DFT results

A Ga atom (bonded to 4 O; to 5 O without the defect; 2.01 Å from the defect) at an O vacancy (charge +2; the missing O was bonded to 1 In, 2 Ga and 1 Zn; nearest metals Ga at 1.9 Å, Ga at 2.0 Å, Zn at 2.1 Å, In at 2.5 Å and Zn at 3.7 Å) in low-density a-InGaZnO4 model with ρ = 5.24 g·cm⁻³ was studied in r2SCAN meta-GGA (remark: such values missed their lab check; a learned potential made the glass; includes a lasting rearrangement of the glass), where its quadrupole coupling C_Q of ⁷¹Ga equals 23.2 MHz and its field-gradient asymmetry η equals 0.25.
A Ga atom (bonded to 4 O at 1.82 to 1.88 Å) in a-InGaZnO (In:Ga:Zn = 1:4:1) (pristine structure from quench run 2) was studied in r2SCAN meta-GGA (remark: such values missed their lab check; a learned potential made the glass), where its quadrupole coupling C_Q of ⁷¹Ga equals 14.4 MHz and its field-gradient asymmetry η equals 0.33.
A Ga atom (bonded to 4 O at 1.83 to 1.86 Å) in amorphous Ga-Zn-O with Ga:Zn = 1:2 (pristine structure from quench run 1) was studied in r2SCAN meta-GGA (remark: such values missed their lab check; a learned potential made the glass), where its quadrupole coupling C_Q of ⁷¹Ga equals 6.2 MHz and its field-gradient asymmetry η equals 0.60.
A Ga atom (bonded to 4 O; 3.75 Å from the defect) at interstitial H (charge +1; as a hydroxyl; nearest metals Ga at 2.4 Å, In at 2.6 Å, In at 2.6 Å, In at 2.9 Å and In at 3.2 Å) in amorphous In-Ga-O with In:Ga = 1:1 was studied in HSE06 on r2SCAN geometries (remark: such values missed their lab check; a learned potential made the glass), where its quadrupole coupling C_Q of ⁷¹Ga equals 18.7 MHz.